Crystal, Space group, Theory, Result
Sc3InCN, P-3m1, r2SCAN, cell volume per atom 16.0 Å3/atom
La6BiAs2Te3, "C2/m, no. 12", r²SCAN+rVV10, number of electrons in occupied 5d states per La atom 2.1; number of electrons in occupied 4f states per La atom 0.2; occupied La 4f band centre relative to E_F -2.15 eV; number of electrons in occupied 6s states per Bi atom 1.5; occupied Bi 6s band centre relative to E_F -10.83 eV; number of electrons in occupied 6p states per Bi atom 3.6
Rb6AuBr2Cl3, "C2/m, no. 12", r²SCAN+rVV10, conduction-band effective mass 0.99 m_0
V2CrIr2CuAl2, "P-4m2, no. 115", r²SCAN+SOC, magneto-crystalline anisotropy energy density K_MCA -2.83 MJ/m³; E_MCA -0.62 meV per magnetic atom
NH4Cl·NH3, "Pca21, no. 29", r²SCAN+rVV10, conduction-band density-of-states effective mass 0.54 m_0; effective density of states at the conduction band edge at room temperature 9.9e+18 cm⁻³; gap to the next-higher conduction band 1.52 eV; hole effective mass m_p* 20 m_0; m_dh* 24 m_0; effective density of states for holes at room temperature 2.9e+21 cm⁻³
Mn2TiV3(PO4)6, "P1, no. 1", r²SCAN+U, modulus of elasticity in shear 54.5 GPa; Young's modulus 145 GPa; Poisson ratio 0.33; ρ_calc 3.31 g/cc; hydrostatic bulk modulus 140 GPa; universal elastic anisotropy (A_U) 0.30
Li2Mn3CrO8, "C2/m, no. 12", r²SCAN+U, T_Curie 58 K; mean-field transition temperature T_MF 140 K; paramagnetic Curie temperature θ_p 36 K; bandwidth of the spin-wave dispersion 39 meV; spin-wave stiffness 20 meV Å²; exchange constant A 0.39 pJ/m
Y5Ag3, "P4/mmm, no. 123", r2SCAN, mean Bader atomic volume of yttrium 21.9 Å3; mean Bader atomic volume of silver 32.3 Å3
CsRbC2, Pnma, r2SCAN, conduction-band density-of-states effective mass 3.0 m_0; effective density of states at the conduction band edge at room temperature 1.3e+20 cm⁻³; gap to the next-higher conduction band 0.00 eV; hole effective mass m_p* 3.7 m_0; m_dh* 8.4 m_0; effective density of states for holes at room temperature 6.1e+20 cm⁻³
Rb3CaPb2Br9, P-3m1, r²SCAN+rVV10, E_form -1.64 eV per atom
C5H3N2S2, "P21, no. 4", r²SCAN+rVV10, linear pressure coefficient of E_g -164 meV/GPa; calculated band gap volume deformation potential 2.31 eV; calculated a_V (lowest direct gap) 2.02 eV; d ln μ/d ln V of the magnetic moment μ 2.30; hydrostatic bulk modulus 14.1 GPa
ScTi2Al5, "I4/mmm, no. 139", r2SCAN, number of electrons in occupied 3d states per Sc atom 2.2; occupied Sc 3d band centre relative to E_F -1.84 eV; number of electrons in occupied 3d states per Ti atom 3.0; occupied Ti 3d band centre relative to E_F -1.42 eV; number of electrons in occupied 3p states per Al atom 2.3; occupied Al 3p band centre relative to E_F -3.19 eV